Simulation summary

With r²SCAN+SOC, we obtain for monoclinic VMoAlGe₃ (Cm) (on the lattice of VMoSiGe3) a mean density of states in a window of roughly ±0.4 eV centred on E_F of 0.459 states/eV per atom.
With r2SCAN, we obtain for Zr4NiGa (P4/mcc) (at 3 GPa) a mean density of states in a window of roughly ±0.4 eV centred on E_F of 1.123 states/eV per atom.